Computed values

Q: What does ωB97X-D3(BJ) give for the oxidative addition (OA) saddle point of the gas-phase reaction Pt(CH3)2 + HF → PtH(CH3)2F (singlet path)?
A: The breaking fluorine–hydrogen bond distance is 1.44 angstrom, the order of the breaking fluorine-hydrogen bond from Mayer analysis is 0.24, the length of the forming Pt–F bond is 2.12 angstrom, the Mayer bond order (MBO) of the Pt–F bond being formed is 0.40, the length of the forming Pt–H bond is 1.56 angstrom and the Mayer bond order (MBO) of the Pt–H bond being formed is 0.74.

Task: estimate the rev-vdW-DF2 result for surface-bound MoP on (001)-oriented, Mo/N-terminated beta-phase Mo2N.
Answer: net adsorbate charge (Bader partitioning of the electron density) -0.31 e, adsorption-induced work function change at a coverage of one adsorbate per 1.08 nm² -0.05 eV and top harmonic vibrational frequency of the adsorbed species 336 1/cm

Task: estimate the PBEsol ΔSCF on r2SCAN+rVV10 geometries result for a C atom (in C2H6Ga; bonded to 3 H and Ga; one of 2 alike) of the adsorbed product of the step O-H* + GaMe3 → O-GaMe2* + CH4 on (OH + H)/Si(100)-(2×1) (one pair per dimer, all OH on one side of the row) (coverage 0.85 per nm²) (remark: not checked against measurements; the surface is metastable, as it has a lower form; the product may have lower forms).
Answer: C 1s core-level shift relative to C bonded to 3 H and Ga in gas-phase GaMe3 -1.27 eV

Q: What does PBE0-D3(BJ)//ωB97X-D3(BJ) give for the gas-phase protolysis MoHCp(CO)3 + HCOOH → Mo(HCOO)Cp(CO)3 + H2 (remark: the same calculation in ωB97M-V missed its lab check on transition metals' reaction enthalpies)?
A: The reaction enthalpy ΔHr (298 K) is 31.9 kJ mol⁻¹.

Q: What does PBEsol give for the band of the rock of CH3 bonded to three Mo (the higher in wavenumber of 2 such; one mode per cell) at the reacting site after the step NMe2* → NMe* + CH3* (earlier: NMe2 is adsorbed alone) on bare Mo(110) surface (1.1 nm² cell) (remark: such values missed their lab check in r2SCAN+rVV10; the product may have lower forms)?
A: The harmonic frequency is 570 1/cm.

Task: estimate the r2SCAN+rVV10 result for Fe3 adsorbed on clean wurtzite ZnO(10-10) (remark: this method missed its lab check; reactions weren't searched for, so a lower one may exist).
Answer: energy of the configuration with broken surface bonds relative to the lowest-energy intact one -0.52 eV

Q: What does B3LYP-D4/C-PCM give for the reaction intermediate of HF attack, with H3O⁺, on the Sc-N bond of the ScN model cluster ScF2(H2O)-NHSc(OH)2(H2O) in water (3 further explicit waters, etchant at 1 mol/L, its parts already together, a path on which the metal first binds the new group; at this point: with the bond whole and a new group other than water on the metal)?
A: The distance between the central Sc and the leaving N is 2.221 angstrom.

Q: What does HSE06 on r2SCAN geometries give for an O atom (bonded to 1 In and 3 Zn; 2.13 Å from the defect) at an O vacancy with one H 4.0 Å away (charge -1; as H on metal; the missing O was bonded to 4 Zn; the metals nearest to the vacant site are In at 1.9 Å, Zn at 2.0 Å, Zn at 2.0 Å, Zn at 2.0 Å and In at 3.2 Å) in a-In-Zn-O (cation ratio In:Zn = 1:5) (remark: such values missed their lab check; a learned potential made the glass; it may ionize in a larger cell; metals trap two of the electrons, and in HSE06 such forms are almost never as stable as charge +1)?
A: The ¹⁷O quadrupolar coupling constant C_Q is 2.07 MHz.

Q: What does rev-vdW-DF2//r2SCAN+rVV10 give for the reaction Ga(PEt3)* + 3 F* → Ga vacancy + GaF3(PEt3)(g) at a top Ga atom (originally bonded to 5 F) on GaF3(01-12) at its fivefold site (2.01 nm² cell) (remark: not checked against measurements; a state may be metastable)?
A: The ΔE_des of the etch product is 4.24 eV.

Task: estimate the G0W0@ωB97X-D3(BJ)//ωB97X-D3(BJ) result for gaseous GeMe3Br (name: bromotrimethylgermane) (remark: not checked against measurements).
Answer: EB of occupied level 7 (numbered from the HOMO, degenerate levels grouped) 22.4 eV, EB of occupied level 8 (numbered from the HOMO, degenerate levels grouped) 22.9 eV and EB of occupied level 9 (numbered from the HOMO, degenerate levels grouped) 23.7 eV

Task: estimate the HSE06 result for an O vacancy close to the o-HfO2(100)/a-SiO2 heterointerface (4.6 Å into the amorphous SiO2 from interface 2, at a site bonded to 2 Si) (remark: one site in one model; this method missed its lab check).
Answer: isotropic HFCC (29Si) of the atom with the largest spin population, charge state +1 -1196.5 MHz

Task: estimate the LAK on r2SCAN geometries result for an In atom (bonded to 5 O; 2.30 Å from the defect) at an O vacancy (charge +2; the missing O was bonded to 2 In and 2 Zn; nearest metals In at 2.3 Å, In at 2.5 Å, Zn at 2.5 Å, Zn at 2.7 Å and Zn at 2.8 Å) in a-InGaZnO (In:Ga:Zn = 5:1:3) (remark: such values missed their lab check, which had only other elements; a learned potential made the glass; includes a lasting rearrangement of the glass; the sign means little, as η is near 1).
Answer: ¹¹⁵In nuclear quadrupole coupling constant (C_Q) 185 MHz

Q: What does optB88-vdW//rev-vdW-DF2 give for the reaction Pt(CH3)3Cp(g) + 5 chd(g) → Pt(s) + 5 C6H6(g) + CpH(g) + 3 H2(g) + 3 CH4(g) (chd: 1,3-cyclohexadiene) (remark: this method missed its lab check, putting depositions too far uphill)?
A: The E_elec(products) − E_elec(reactants) is -4.45 eV, the ΔrG at 200 °C, pi = 1 bar for every gas is -8.51 eV, the ΔrG at 300 °C, pi = 1 bar for every gas is -9.19 eV and the ΔrG at 400 °C, pi = 1 bar for every gas is -9.88 eV.

Q: What does binary-encounter-Bethe (BEB) theory on G0W0 levels//ωB97X-D3(BJ) give for gaseous hfac (name: the neutral radical of the hexafluoroacetylacetonato ligand) (remark: not checked against measurements)?
A: The position of the maximum in the electron ionisation cross-section is 110 eV.

Q: What does harmonic transition-state theory on rev-vdW-DF2 give for the decomposition of surface-bound CCCH2O to surface-bound CH2CC and oxygen adatom on Ir(100) (remark: this method missed its lab check on barriers)?
A: The log10(k1/s⁻¹), forward step, T = 200 °C is 5.8, the log10(k1/s⁻¹), forward step, T = 300 °C is 7.2, the log10(k1/s⁻¹), forward step, T = 400 °C is 8.2 and the base-10 logarithm of the per-site reverse rate constant in s⁻¹ at 300 °C and unit coverages is 2.2.

Q: What does ωB97M-V//r2SCAN+rVV10 give for SiH3(NiPr2) on F-functionalized α-cristobalite SiO2(101) (4.9 F per nm²) (coverage 0.61 per nm², intact) (remark: not checked against measurements)?
A: The adsorption energy (negative if bound) is -0.51 eV.

Task: estimate the PBEsol on HSE06 geometries result for interstitial H (charge +1; 0.4 Å into the amorphous SiO2 from the interface; nearest its centre are H at 0.0 Å, Si at 1.5 Å and O at 2.4 Å) in a stack of SiO2 on Si0.5Ge0.5(001) strained to Si (remark: atoms' shifts narrowly missed their lab check; one small model of the interface; the alloy is an ordered stand-in; includes a wider rearrangement of the stack).
Answer: initial-state O 1s BE with the defect minus that without it, for one atom 3.7 Å from the defect center 0.22 eV

Task: estimate the r2SCAN+rVV10 result for the band of the bend of OH bonded to two Zr (the lower in wavenumber of 2 such; one mode per cell) at the reacting site before the step O-H* + O-HfCl3* → (O)2HfCl2* + HCl (earlier: HfCl4 binds at O-H and loses Cl as HCl) on hydroxylated (-111) surface of monoclinic ZrO2 with 4.5 bridging OH groups per nm² (1.3 nm² cell) (remark: such values missed their lab check in r2SCAN+rVV10).
Answer: harmonic frequency 713 1/cm and harmonic frequency of the deuterated isotopologue (D replacing H) 523 1/cm

Q: What does r2SCAN with half a core hole give for an O atom (neighbours Ga at 1.93 Å (which has 4 O), In at 2.14 Å (4 O), Ga at 2.22 Å (5 O), In at 2.24 Å (5 O)) in a-In-Ga-O (cation ratio In:Ga = 3:1) (defect-free, quenched sample 7, 1 eV broadening, energy scale calibrated to ZnO's measured peak) (remark: not checked against measurements; a learned potential made the glass)?
A: The peak absorption cross section at the oxygen K edge (1st peak out of 3) is 1.08 Mb, the σ_abs at O K-edge peak 2 of 3 is 1.03 Mb and the oxygen K-edge X-ray absorption cross section at peak 3 of 3 is 0.97 Mb.

Q: What does transition-state theory on r2SCAN+rVV10 give for the reaction Pt(MeCp)Me3 → Pt(MeCp)Me2* + Me* (dissociative adsorption) on bare Cu(111) surface (0.88 nm² cell) (remark: this method missed its lab check on barriers; a higher saddle may lie on the way; crowded by its periodic images)?
A: The log10 of the rate constant in s⁻¹ from the adsorbed state at 100 °C is 11.9.

Task: estimate the r²SCAN result for a Zn atom (bonded to 5 O; 2.97 Å from the defect) at an O vacancy holding one H (charge -1; as H on metal; the missing O was bonded to 2 Ga and 1 Zn; nearest metals Ga at 1.7 Å, Zn at 2.0 Å, Ga at 2.5 Å, Zn at 3.0 Å and Ga at 3.1 Å) in a-Ga-Zn-O (cation ratio Ga:Zn = 2:1) (remark: such values missed their lab check; a learned potential made the glass; metals trap two of the electrons).
Answer: electric quadrupole interaction constant C_Q(⁶⁷Zn) -15.2 MHz and EFG asymmetry parameter η 0.64

Task: estimate the r²SCAN result for a Ga atom (bonded to 4 O; 2.70 Å from the defect) at interstitial H (charge +1; as a hydroxyl; nearest metals Ga at 2.4 Å, In at 2.6 Å, Ga at 2.7 Å, Ga at 2.9 Å and Ga at 3.0 Å) in a-In-Ga-O (cation ratio In:Ga = 1:5) (remark: not checked against measurements; a learned potential made the glass; without the cell's charged background, about 0.2 eV higher per unit of positive charge; with the core hole its sign may differ).
Answer: initial-state gallium 1s core-electron binding energy minus its mean value in the film without defects -0.10 eV and defect-induced initial-state shift in the Ga 1s binding energy of the same atom 0.05 eV

Q: What does r2SCAN+rVV10 give for a 2-atom Bi cluster on bare InP(110) (lowest flat-lying form)?
A: The shortest intracluster Bi–Bi distance is 2.97 angstrom, the shortest bond length to surface P is 2.77 angstrom, the net atomic charge summed over the cluster, Bader method is 0.23 e, the net spin magnetisation of the cluster by Hirshfeld partitioning is 0.0 μB and the binding energy of the cluster to the surface, relative to the free cluster in the same frozen geometry (positive if bound) is 2.30 eV.

Task: estimate the r2SCAN+rVV10//rev-vdW-DF2 result for solid Os(C5Me5)(C11H11) (C11H11 has SMILES Cc1ccc(C)[c-]2cccc12) (molecular crystal, space group P21/c, 4 formula units per primitive cell, hypothetical packing copied from the Ru analogue) (remark: the same calculation in rev-vdW-DF2 missed its lab check on differences between like compounds).
Answer: electronic sublimation energy (no vibrational corrections) 128.1 kJ mol⁻¹ and Δ_subH at 298 K (approximated by static Δ_subE − 2RT) 123.2 kJ mol⁻¹